Calculated properties

We ran DFT (r2SCAN) on ordered Mg0.25Cd0.5Zn0.25O (space group Imma) and found that its reciprocal of the direction-averaged inverse hole effective mass is 0.781 m_e. When ordered Mg0.4Cd0.6Se0.2Te0.8 (space group R3m) is calculated with r2SCAN+rVV10, the reciprocal of the direction-averaged inverse hole effective mass is 0.331 m_e.